First-principles data

Within r2SCAN, Hf5Al3 intermetallic (P63/mcm, hexagonal) (remark: has imaginary modes; without LO-TO splitting) is found to have a highest Γ-point phonon frequency of 361 cm-1.
ordered Ge0.1875Si0.8125 (P1, triclinic) was studied in r2SCAN (remark: without LO-TO splitting), where its highest Γ-point phonon frequency equals 507 cm-1.
yttrium indium oxide (Y3InO6) (Cmc21, orthorhombic) was studied in r2SCAN (remark: without LO-TO splitting), where its highest Γ-point phonon frequency equals 617 cm-1.
Within r2SCAN+rVV10, NH4In(C2O4)2·2H2O (P6222) (remark: without LO-TO splitting) is found to have a highest Γ-point phonon frequency of 3629 cm-1.
Within r2SCAN, Li5SbO5 (C2/m) (remark: without LO-TO splitting) is found to have a highest Γ-point phonon frequency of 699 cm-1.
Within r2SCAN, BiGaTeO6 (P312, trigonal) (remark: without LO-TO splitting) is found to have a highest Γ-point phonon frequency of 705 cm-1.
TiPd2 (I4/mmm) was studied in r2SCAN (remark: has imaginary modes; without LO-TO splitting), where its highest Γ-point phonon frequency equals 211 cm-1.
CsPuTeO6 (Imma, orthorhombic) was studied in r2SCAN (remark: without LO-TO splitting), where its highest Γ-point phonon frequency equals 790 cm-1.